First-principles data

bond-breaking step COOH* → CO2* + H* on oxygen-precovered molybdenum (110), 10.7 O nm⁻², A = 1.12 nm²
functional: harmonic transition-state theory on optB88-vdW//rev-vdW-DF2
remark: the same calculation in rev-vdW-DF2 missed its lab check on clean surfaces' barriers; the layer rearranges into a lower form than its reference; the layer has a lower arrangement that the search missed; the barrier may be far too high, as the path may not begin at the reactant's lowest pose; the layer rearranges into a higher form than its reference, and a lower one may exist
log₁₀(k_−1/s⁻¹), reverse step, per site with θ = 1 for each reacting adsorbate, T = 300 °C: 1.2